Calculated properties

r²SCAN+rVV10 gives an epitaxial Pt film lattice-matched in plane to the bare TiN(100) substrate (remark: this method missed its lab check on wetting) an energy per atom to add ML 1, referenced to strain-free bulk metal (negative if wetting) of 0.80 eV, a ΔE per atom for adding monolayer 2 from unstrained bulk metal of 0.30 eV, a ΔE per atom for adding monolayer 3 from unstrained bulk metal of 0.15 eV, a change in surface energy on adding the first monolayer, relative to the bulk metal of 1.44 J m⁻² and an Eb(1 ML) = (E_slab + N E_atom − EML/slab)/N of 5.31 eV. RPBE gives a pseudomorphic Ir film on Pt(111) (remark: the same calculation in r2SCAN+rVV10 missed its lab check on wetting) an energy per atom to add ML 1, referenced to strain-free bulk metal (negative if wetting) of 0.58 eV, a ΔE per atom for adding monolayer 2 from unstrained bulk metal of -0.08 eV, a ΔE per atom for adding monolayer 3 from unstrained bulk metal of 0.01 eV, a change in surface energy on adding the first monolayer, relative to the bulk metal of 1.34 J m⁻², an Eb(1 ML) = (E_slab + N E_atom − EML/slab)/N of 5.95 eV and an energy change per atom on swapping the first monolayer with the substrate's outermost layer of -0.40 eV. r²SCAN+rVV10 gives a pseudomorphic Ru film on Au(110) (remark: this method missed its lab check on wetting) an energy per atom to add ML 1, referenced to strain-free bulk metal (negative if wetting) of 1.91 eV, a ΔE per atom for adding monolayer 2 from unstrained bulk metal of 0.67 eV, a change in surface energy on adding the first monolayer, relative to the bulk metal of 2.57 J m⁻², an Eb(1 ML) = (E_slab + N E_atom − EML/slab)/N of 4.76 eV and an energy change per atom on swapping the first monolayer with the substrate's outermost layer of -0.53 eV. rev-vdW-DF2 gives a pseudomorphic Ir film on Ta(100) (remark: the same calculation in r2SCAN+rVV10 missed its lab check on wetting) an energy per atom to add ML 1, referenced to strain-free bulk metal (negative if wetting) of -1.27 eV, a ΔE per atom for adding monolayer 2 from unstrained bulk metal of 0.99 eV, a ΔE per atom for adding monolayer 3 from unstrained bulk metal of 0.38 eV, a change in surface energy on adding the first monolayer, relative to the bulk metal of -1.87 J m⁻², an Eb(1 ML) = (E_slab + N E_atom − EML/slab)/N of 8.98 eV and an energy change per atom on swapping the first monolayer with the substrate's outermost layer of 0.51 eV. r²SCAN+rVV10 predicts that pseudomorphic Ni on Ru(0001) (remark: this method missed its lab check on wetting) has an energy per atom to add ML 1, referenced to strain-free bulk metal (negative if wetting) of 0.00 eV, a ΔE per atom for adding monolayer 2 from unstrained bulk metal of 0.21 eV, a ΔE per atom for adding monolayer 3 from unstrained bulk metal of 0.19 eV, a change in surface energy on adding the first monolayer, relative to the bulk metal of -0.01 J m⁻², an Eb(1 ML) = (E_slab + N E_atom − EML/slab)/N of 4.85 eV and an energy change per atom on swapping the first monolayer with the substrate's outermost layer of 0.52 eV. r²SCAN+rVV10 predicts that a pseudomorphic V film on W(110) (remark: this method missed its lab check on wetting) has an energy per atom to add ML 1, referenced to strain-free bulk metal (negative if wetting) of -0.38 eV, a ΔE per atom for adding monolayer 2 from unstrained bulk metal of -0.18 eV, a ΔE per atom for adding monolayer 3 from unstrained bulk metal of -0.04 eV, a change in surface energy on adding the first monolayer, relative to the bulk metal of -0.85 J m⁻², an Eb(1 ML) = (E_slab + N E_atom − EML/slab)/N of 5.29 eV and an energy change per atom on swapping the first monolayer with the substrate's outermost layer of 0.06 eV. r²SCAN+rVV10 gives a pseudomorphic Zn film on V(110) (remark: this method missed its lab check on wetting; the program warned about an electronic state; the slab's magnetism may be an artefact) an energy per atom to add ML 1, referenced to strain-free bulk metal (negative if wetting) of -0.67 eV, a change in surface energy on adding the first monolayer, relative to the bulk metal of -1.72 J m⁻² and an Eb(1 ML) = (E_slab + N E_atom − EML/slab)/N of 2.36 eV. rev-vdW-DF2 gives a pseudomorphic Pt film on Pd(111) (remark: the same calculation in r2SCAN+rVV10 missed its lab check on wetting) an energy per atom to add ML 1, referenced to strain-free bulk metal (negative if wetting) of -0.02 eV, a ΔE per atom for adding monolayer 2 from unstrained bulk metal of 0.04 eV, a ΔE per atom for adding monolayer 3 from unstrained bulk metal of -0.01 eV, a change in surface energy on adding the first monolayer, relative to the bulk metal of -0.04 J m⁻² and an energy change per atom on swapping the first monolayer with the substrate's outermost layer of -0.02 eV. RPBE gives pseudomorphic Ta on the bare W-face of WC(0001) (remark: the same calculation in r2SCAN+rVV10 missed its lab check on wetting) an energy per atom to add ML 1, referenced to strain-free bulk metal (negative if wetting) of -0.02 eV, a ΔE per atom for adding monolayer 2 from unstrained bulk metal of 0.08 eV, a ΔE per atom for adding monolayer 3 from unstrained bulk metal of 0.11 eV, a change in surface energy on adding the first monolayer, relative to the bulk metal of -0.05 J m⁻² and an Eb(1 ML) = (E_slab + N E_atom − EML/slab)/N of 7.50 eV. RPBE predicts that pseudomorphic Ru on fcc Co(110) (remark: the same calculation in r2SCAN+rVV10 missed its lab check on wetting) has an energy per atom to add ML 1, referenced to strain-free bulk metal (negative if wetting) of 0.56 eV, a ΔE per atom for adding monolayer 2 from unstrained bulk metal of 0.38 eV, a ΔE per atom for adding monolayer 3 from unstrained bulk metal of 0.54 eV, a change in surface energy on adding the first monolayer, relative to the bulk metal of 0.99 J m⁻², an Eb(1 ML) = (E_slab + N E_atom − EML/slab)/N of 5.42 eV and an energy change per atom on swapping the first monolayer with the substrate's outermost layer of -0.03 eV. RPBE gives a pseudomorphic Rh film on Ti(0001) (remark: the same calculation in r2SCAN+rVV10 missed its lab check on wetting; the slab's magnetism may be an artefact) an energy per atom to add ML 1, referenced to strain-free bulk metal (negative if wetting) of -1.08 eV, a ΔE per atom for adding monolayer 2 from unstrained bulk metal of 0.82 eV, a ΔE per atom for adding monolayer 3 from unstrained bulk metal of 0.19 eV, a change in surface energy on adding the first monolayer, relative to the bulk metal of -2.28 J m⁻², an Eb(1 ML) = (E_slab + N E_atom − EML/slab)/N of 6.07 eV and an energy change per atom on swapping the first monolayer with the substrate's outermost layer of 0.20 eV. DFT (PBEsol) predicts that pseudomorphic Zr on bare MgO(100) (remark: the same calculation in r2SCAN+rVV10 missed its lab check on wetting) has an energy per atom to add ML 1, referenced to strain-free bulk metal (negative if wetting) of 1.18 eV, a ΔE per atom for adding monolayer 2 from unstrained bulk metal of -0.25 eV, a ΔE per atom for adding monolayer 3 from unstrained bulk metal of 0.10 eV, a change in surface energy on adding the first monolayer, relative to the bulk metal of 2.14 J m⁻² and an Eb(1 ML) = (E_slab + N E_atom − EML/slab)/N of 5.61 eV. DFT (PBEsol) gives a pseudomorphic Nb film on Ir(100) (remark: the same calculation in r2SCAN+rVV10 missed its lab check on wetting) an energy per atom to add ML 1, referenced to strain-free bulk metal (negative if wetting) of -0.57 eV, a ΔE per atom for adding monolayer 2 from unstrained bulk metal of -0.11 eV, a ΔE per atom for adding monolayer 3 from unstrained bulk metal of 0.21 eV, a change in surface energy on adding the first monolayer, relative to the bulk metal of -1.24 J m⁻² and an energy change per atom on swapping the first monolayer with the substrate's outermost layer of -0.69 eV. RPBE predicts that a pseudomorphic Cu film on Au(110) (remark: the same calculation in r2SCAN+rVV10 missed its lab check on wetting; includes a change of the substrate itself; a form with a torn or sheared substrate is lower) has an energy per atom to add ML 1, referenced to strain-free bulk metal (negative if wetting) of 0.15 eV, a change in surface energy on adding the first monolayer, relative to the bulk metal of 0.19 J m⁻², an Eb(1 ML) = (E_slab + N E_atom − EML/slab)/N of 2.89 eV and an energy change per atom on swapping the first monolayer with the substrate's outermost layer of -0.07 eV. DFT (PBEsol) gives pseudomorphic Au on Ag(111) (remark: the same calculation in r2SCAN+rVV10 missed its lab check on wetting) an energy per atom to add ML 1, referenced to strain-free bulk metal (negative if wetting) of -0.15 eV, a ΔE per atom for adding monolayer 2 from unstrained bulk metal of 0.04 eV, a ΔE per atom for adding monolayer 3 from unstrained bulk metal of 0.03 eV, a change in surface energy on adding the first monolayer, relative to the bulk metal of -0.34 J m⁻², an Eb(1 ML) = (E_slab + N E_atom − EML/slab)/N of 3.88 eV and an energy change per atom on swapping the first monolayer with the substrate's outermost layer of 0.05 eV. DFT (PBEsol) gives pseudomorphic Os on Zr(0001) (remark: the same calculation in r2SCAN+rVV10 missed its lab check on wetting) an energy per atom to add ML 1, referenced to strain-free bulk metal (negative if wetting) of 0.95 eV, a ΔE per atom for adding monolayer 2 from unstrained bulk metal of 1.91 eV, a ΔE per atom for adding monolayer 3 from unstrained bulk metal of 1.05 eV, a change in surface energy on adding the first monolayer, relative to the bulk metal of 1.74 J m⁻², an Eb(1 ML) = (E_slab + N E_atom − EML/slab)/N of 8.51 eV and an energy change per atom on swapping the first monolayer with the substrate's outermost layer of -0.70 eV. rev-vdW-DF2 gives pseudomorphic Au on Zn(0001) (remark: the same calculation in r2SCAN+rVV10 missed its lab check on wetting) an energy per atom to add ML 1, referenced to strain-free bulk metal (negative if wetting) of 0.24 eV, a change in surface energy on adding the first monolayer, relative to the bulk metal of 0.64 J m⁻², an Eb(1 ML) = (E_slab + N E_atom − EML/slab)/N of 3.13 eV and an energy change per atom on swapping the first monolayer with the substrate's outermost layer of -0.03 eV. DFT (PBEsol) gives a pseudomorphic Ru film on Os(0001) (remark: the same calculation in r2SCAN+rVV10 missed its lab check on wetting) an energy per atom to add ML 1, referenced to strain-free bulk metal (negative if wetting) of -0.14 eV, a ΔE per atom for adding monolayer 2 from unstrained bulk metal of 0.03 eV, a ΔE per atom for adding monolayer 3 from unstrained bulk metal of -0.01 eV, a change in surface energy on adding the first monolayer, relative to the bulk metal of -0.36 J m⁻², an Eb(1 ML) = (E_slab + N E_atom − EML/slab)/N of 7.91 eV and an energy change per atom on swapping the first monolayer with the substrate's outermost layer of 0.14 eV. r²SCAN+rVV10 gives pseudomorphic gold on TiN(111) with a complete oxygen monolayer in the next nitrogen sites (remark: this method missed its lab check on wetting; an idealized termination) an energy per atom to add ML 1, referenced to strain-free bulk metal (negative if wetting) of 0.82 eV, a ΔE per atom for adding monolayer 2 from unstrained bulk metal of 0.17 eV, a ΔE per atom for adding monolayer 3 from unstrained bulk metal of 0.01 eV, a change in surface energy on adding the first monolayer, relative to the bulk metal of 1.70 J m⁻² and an Eb(1 ML) = (E_slab + N E_atom − EML/slab)/N of 3.00 eV. DFT (PBEsol) gives pseudomorphic W on 1L-WSe2 (remark: the same calculation in r2SCAN+rVV10 missed its lab check on wetting; a form with a torn or sheared substrate is lower) an energy per atom to add ML 1, referenced to strain-free bulk metal (negative if wetting) of 4.41 eV, a ΔE per atom for adding monolayer 2 from unstrained bulk metal of -0.84 eV, a change in surface energy on adding the first monolayer, relative to the bulk metal of 7.62 J m⁻² and an Eb(1 ML) = (E_slab + N E_atom − EML/slab)/N of 4.73 eV. r²SCAN+rVV10 predicts that a pseudomorphic Pd film on Zn(0001) (remark: this method missed its lab check on wetting; this method wrongly makes the bulk metal magnetic) has an energy per atom to add ML 1, referenced to strain-free bulk metal (negative if wetting) of 0.15 eV, a ΔE per atom for adding monolayer 2 from unstrained bulk metal of 0.15 eV, a ΔE per atom for adding monolayer 3 from unstrained bulk metal of 0.17 eV and a change in surface energy on adding the first monolayer, relative to the bulk metal of 0.40 J m⁻². rev-vdW-DF2 gives pseudomorphic Mg on clean cubic TaN(100) (remark: the same calculation in r2SCAN+rVV10 missed its lab check on wetting; depends on the slab's thickness, as the crystal is unstable; a soft, vacancy-free slab, unlike the real crystal; the slab's layers can slide, which moves energies by 0.2 eV) an energy per atom to add ML 1, referenced to strain-free bulk metal (negative if wetting) of -0.23 eV, a ΔE per atom for adding monolayer 2 from unstrained bulk metal of 0.01 eV, a change in surface energy on adding the first monolayer, relative to the bulk metal of -0.38 J m⁻² and an Eb(1 ML) = (E_slab + N E_atom − EML/slab)/N of 1.60 eV. RPBE gives a pseudomorphic Rh film on the bare Ta-terminated θ-TaN(0001) surface (remark: the same calculation in r2SCAN+rVV10 missed its lab check on wetting) an energy per atom to add ML 1, referenced to strain-free bulk metal (negative if wetting) of -1.23 eV, a ΔE per atom for adding monolayer 2 from unstrained bulk metal of 0.63 eV, a ΔE per atom for adding monolayer 3 from unstrained bulk metal of 0.19 eV, a change in surface energy on adding the first monolayer, relative to the bulk metal of -2.66 J m⁻² and an Eb(1 ML) = (E_slab + N E_atom − EML/slab)/N of 6.22 eV. DFT (PBEsol) predicts that pseudomorphic Os on Ti(0001) (remark: the same calculation in r2SCAN+rVV10 missed its lab check on wetting; the slab's magnetism may be an artefact; includes a change of the substrate itself) has an energy per atom to add ML 1, referenced to strain-free bulk metal (negative if wetting) of 0.02 eV, a ΔE per atom for adding monolayer 2 from unstrained bulk metal of 0.92 eV, a change in surface energy on adding the first monolayer, relative to the bulk metal of 0.04 J m⁻², an Eb(1 ML) = (E_slab + N E_atom − EML/slab)/N of 9.44 eV and an energy change per atom on swapping the first monolayer with the substrate's outermost layer of -0.39 eV.